At the r2SCAN+rVV10 level, Sr4InS5 [I4] shows a mean Sr Bader volume of 18.6 Å³, a mean In Bader volume of 22.3 Å³ and a mean S Bader volume of 33.5 Å³.
At the DFT (r2SCAN) level, Al<sub>2</sub>C [No. 164] shows a mean Al Bader volume of 9.2 Å³ and a mean C Bader volume of 18.4 Å³.